Calculated properties

## monoclinic Mg₂GeSiN₄ (space group Pc), neutral Si vacancy (V_Si), vs. pure elements, 32 atoms/cell
SevenNet-l3i5 (machine-learned potential) results
formation energy: 11.35 eV

## B20 CoSi (space group P213), neutral C interstitial, 32-atom cell, Co-rich
DFT (PBEsol) results
remark: doubtful
formation energy: 4.53 eV

## InGaAlAs3 (space group P3m1), neutral In-on-Ga antisite, 24-atom cell, from the pure elements
DFT (PBE) results
formation energy: 0.23 eV

## monoclinic Hf₃ZrS₈ (space group C2/m), neutral Hf vacancy (V_Hf) (site 2 of 2), vs. pure elements, 24 atoms/cell
DFT (r2SCAN) results
remark: doubtful: it includes the strain energy of another functional's geometry
formation energy: 9.83 eV

## BaTiO3 (space group Pm), neutral H interstitial, 30-atom cell, from the pure elements
MACE-MPA-0+D3(BJ) (machine-learned potential) results
formation energy: 0.29 eV

## trigonal In₂GaSb₃ (space group P3m1), neutral In-on-Sb antisite (In_Sb) (next to 4 In), vs. pure elements, 24 atoms/cell
DFT (PBEsol) results
formation energy: 1.21 eV

## tetragonal TaWAl₆ (space group P4/mmm), neutral W-on-Ta antisite (W_Ta), vs. pure elements, 32 atoms/cell
vdW-DF-C09 results
remark: doubtful: it includes the strain energy of another functional's geometry
formation energy: 0.74 eV

## orthorhombic Nb₂S₃Te (space group Pmn2₁), neutral Nb vacancy (V_Nb) (5-fold site), vs. pure elements, 24 atoms/cell
DFT (r2SCAN) results
remark: doubtful: it includes the strain energy of another functional's geometry
formation energy: 4.03 eV